Calculated properties

Formula & Symmetry & System & Functional & Remark & Result \\
\hline
CaMgP2Se6 & R3 & sheet, 2 layers & r²SCAN+D3(BJ) & - & electron affinity (EA) 4.00 eV \\
Ti4Mn3Pd & P4/mmm & - & DFT-PBEsol & - & net spin moment 0.06 μB/atom \\
Zn2Sr2Sb2O & P63/mmc & neutral strontium vacancy (6-fold site), simulation box of 42 atoms & DFT-r2SCAN & - & computed E_gap (HOMO-LUMO) 0.000 eV \\
dibarium trisilicate (Ba2Si3O8) & P21/c & (001) slab, 13.9 Å thin film & DFT-PBEsol & - & E_vac − E_VBM 3.55 eV \\
Ge5Si2C & Cmm2 & - & DFT-r2SCAN & - & lattice parameter a 7.495 Å; b-axis length 7.561 Å; lattice constant c 5.323 Å \\
CoPt2Cu & R-3m & (10-10) surface, 7.8 Å film & DFT-r2SCAN & - & net spin moment 0.67 μB/atom \\
Sr3Ta2O7 & I4/mmm & Bi substituting for Ta, 1 in 4 & DFT-r2SCAN & - & substitutional energy 4.53 eV \\
Al2Ba3Ge2 & Immm & - & DFT-PBEsol & - & compression modulus 36 GPa \\
PdK2S2 & Cmc21 & - & DFT (LDA) & doubtful & directional harmonic mean hole mass ⟨1/mh*⟩⁻¹ 1.505 m0 \\
Cd8S3Se5 & P3m1 & arsenic substituting for selenium (site 2 of 5), substitution level 1/15 & DFT-r2SCAN & - & lattice parameter a 4.261 Å; lattice constant c 27.99 Å; ⟨d⟩ from the doped site to its 4 NNs 2.600 Å; relative change in mean atomic volume -0.069 % \\
ZnHgMgS3 & C2 & antimony substituting for mercury, substitution level 1/5 & evGW0@r²SCAN & doubtful & computed maximum gap around the Fermi energy 1.301 eV \\
Hf2Ge & I4/mcm & platinum substituting for germanium, substitution level 1/8 & DFT-PBEsol & - & near-Fermi-level density of states (DOS, window half-width ≈ 0.4 eV) 0.642 states/eV per atom \\
Zr4C2TeSe(11-20) & P-6m2 & 6.9 Å thin film & HSEsol & - & near-Fermi-level density of states (DOS, window half-width ≈ 0.2 eV) 0.404 states/eV per atom \\
W3V3Ge2(10-10) & R32 & 7.9 Å thin film & DFT-r2SCAN & - & mean distance to the closest neighbouring atom 2.468 Å; slab thickness between the outermost nuclei 6.381 Å; minimum atomic pair distance r_min 2.399 Å \\
TiHfGe & P4/nmm & zirconium substituting for hafnium, substitution level 1/8 & BLYP & - & near-Fermi-level density of states (DOS, window half-width ≈ 0.4 eV) 0.791 states/eV per atom \\
In7NAs6 & R3m & neutral In vacancy (site 1 of 7), 42-atom cell & r²SCAN+D3(BJ) & - & maximum local spin moment 0.967 Bohr magnetons \\
Nb4Ta2As3P3 & Cm & oxygen substituting for phosphorus (next to 5 Nb and 1 Ta), substitution level 1/9 & DFT-HSE06 & - & near-Fermi-level density of states (DOS, window half-width ≈ 0.4 eV) 0.203 states/eV per atom \\
Ga5IrHf & P4/mmm & germanium substituting for gallium (12-fold site), dopant: Ge, 20% & HSEsol & - & near-Fermi-level density of states (DOS, window half-width ≈ 0.4 eV) 0.279 states/eV per atom \\
GaAg2Ca & Pnma & - & DFT-HSE06 & - & near-Fermi-level density of states (DOS, window half-width ≈ 0.4 eV) 0.273 states/eV per atom \\
Al6MoNb(010) & C2/m & 9.7 Å thin film & DFT-HSE06 & - & computed bandgap energy 0.00 eV \\
YMnSiN & P4/nmm & - & DFT-HSE06 & - & net spin moment 0.56 μB/atom \\
GaInNi4Zr2 & P-3m1 & - & DFT-PBEsol & - & computed bandgap energy 0.00 eV \\
Al7GaN7As & Pm & scandium substituting for aluminum (site 1 of 7), substitution level 1/14 & BEEF-vdW & - & substitutional energy -0.65 eV \\
YIr4Ga6 & - & (001) film, about 9 Å thick (on the ordered crystal's own axes), with Cd for the outermost Ga & sX-LDA & - & computed bandgap energy 0.00 eV \\